Simulation summary

NiPt2Sc3(01-14) in P-3m1, trigonal, no spin by DFT (r2SCAN) -> surface energy 1.51 J/m²
BeCo2FeSi2(131) in Cmmm, orthorhombic by DFT (r2SCAN) -> surface energy 2.02 J/m²
Ti3VO6 in R3, (01-12) surface by DFT (r2SCAN) -> surface energy 1.32 J/m²
AgAu2Hf2NaO6(11-1) in C2/m, monoclinic by DFT (r2SCAN) -> surface energy 0.90 J/m²
Ti2N in Fd-3m, (100) surface by DFT (r2SCAN) -> surface energy 1.74 J/m²
Pt2Zn(100) in Pmma, orthorhombic by DFT (r2SCAN) -> surface energy 1.32 J/m²
Mo15N16(24-3) in Cm, monoclinic by DFT (r2SCAN) -> surface energy 2.48 J/m²
BaSb2Zr(112) in I-42d, tetragonal by r2SCAN+rVV10 -> surface energy 0.53 J/m²